Simulation summary

Crystal	Space group	Case	Functional	Remark	Result
Ta2C	P-3m1	Cr on Ta's site	optB86b-vdW on r2SCAN geometries	-	Cr site moment, m(Cr) 0 μB
W₂C	No. 162	chromium-on-tungsten substitution	RPBE on r2SCAN geometries	-	Cr site moment, m(Cr) 1.62 μB
RuAl	No. 221	vacancy-mediated migration of chromium, on the Al sublattice, in a pair with one Al vacancy	optB86b-vdW on r2SCAN geometries	in the lowest pair an atom of Ru has filled the Al vacancy and left its own site empty	m_Cr, lowest-energy state 0.58 μB
Ti₂N	No. 136	chromium-on-titanium substitution	RPBE on r2SCAN geometries	-	Cr site moment, m(Cr) 1.29 μB